Calculated properties

Ga₂AlAs₃ in Cm, neutral antisite Ga on the Al sublattice, calculated in a cell of 30 atoms by PBE (remark: doubtful) -> theoretical width of the largest electronic gap close to E_F 0.571 eV
TiSiC2 in P3m1, neutral C vacancy (site 2 of 6), 36-atom cell by r2SCAN -> theoretical width of the largest electronic gap close to E_F 0.599 eV, theoretical electronic gap between occupied and empty levels 0.000 eV